DFT results

We ran r²SCAN+rVV10 on Cmcm ZrGe2(010) on a F-43m CdSe(100) substrate (remark: this method failed a lab check: work of separation) and found that its work of separation is 1.60 J/m².
We ran r²SCAN+rVV10 on P42/mnm MgH2(100) on a Fd-3m Si(110) substrate, coincidence cell 2 and found that its work of separation is 1.69 J/m², its shortest distance across is 1.53 Å and its interface dipole is -1.18 eV.
We ran r²SCAN+rVV10 on Pnma LaScO3(001) on an I-42d CuInSe2(110) substrate and found that its work of separation is 1.16 J/m², its shortest distance across is 1.93 Å and its interface dipole is -1.16 eV.
When P-1 Te3SeO8(001) on a Fd-3m Ge(110) substrate, coincidence cell 2 is calculated with r²SCAN+rVV10, the work of separation is 0.467 J/m², the shortest distance across is 1.93 Å and the interface dipole is -0.951 eV.
When P63/mmc Ho(10-10) on a C2/c Y2SiO5(20-1) substrate is calculated with r²SCAN+rVV10 (remark: this method failed a lab check: work of separation), the work of separation is 1.52 J/m².
When Fm-3m RbH(100) on a Fm-3m SrS(100) substrate is calculated with r²SCAN+rVV10, the work of separation is 0.607 J/m², the shortest distance across is 2.82 Å and the interface dipole is -1.89 eV.
When R-3m YOF(0001) on a R-3m NaLuS2(0001) substrate is calculated with r²SCAN+rVV10, the work of separation is 0.518 J/m², the shortest distance across is 2.46 Å and the interface dipole is 1.44 eV.
We ran r²SCAN+rVV10 on Im-3m Li(110) on a P63/mmc Tl(0001) substrate and found that its work of separation is 1.15 J/m², its shortest distance across is 2.73 Å and its contact potential is -0.456 eV.
We ran r²SCAN+rVV10 on Pnnm FeAs2(010) on an I41/amd ScVO4(101) substrate and found that its work of separation is 0.344 J/m², its shortest distance across is 1.99 Å and its interface dipole is 1.51 eV.
We ran r²SCAN+rVV10 on Pm-3m NdB6(111) on Fm-3m NdSe(100) and found that its work of separation is 1.18 J/m², its shortest distance across is 2.60 Å and its contact potential is 1.70 eV.
We ran r²SCAN+rVV10 on Cmcm CaTi2O4(001) on P63/mmc Hf2S(0001) and found that its work of separation is 2.94 J/m², its shortest distance across is 2.03 Å and its contact potential is -1.62 eV.
When Pm-3m Ti3AlN(110) on a Fd-3m Ca2Nb2O7(110) substrate is calculated with r²SCAN+rVV10 (remark: this method failed a lab check: work of separation), the work of separation is 2.44 J/m².